{"formula": "ZnPt2Rh", "sg": "P4/mmm", "xc": "DFT-r2SCAN", "mean Bader basin volume (Rh) [Å³]": 13.8, "mean Bader basin volume (Pt) [Å³]": 16.9, "mean Bader basin volume (Zn) [Å³]": 10.1}
{"formula": "Nb3BaO7N", "sg": "Cm", "xc": "DFT-r2SCAN", "distance to the next valence band [eV]": 0.20}
{"formula": "C9H18S2Te", "sg": "P21", "xc": "DFT-HSE06", "calculated band gap [eV]": 4.14}
{"formula": "PbC2O4", "sg": "P-1", "xc": "r²SCAN+rVV10", "mean Bader charge (Pb) [e]": 1.52, "mean Bader charge (C) [e]": 1.75, "mean Bader charge (O) [e]": -1.25}